First-principles data

LAK on r2SCAN geometries predicts that an O atom (bonded to 1 In, 1 Ga and 1 Zn at 1.84 to 2.05 Å) in InGaZnO₄ (amorphous, quench rate = 270 K/ps) (pristine, quenched model 8) (remark: such values missed their lab check; a learned potential made the glass) has a quadrupole coupling C_Q of ¹⁷O of 3.01 MHz.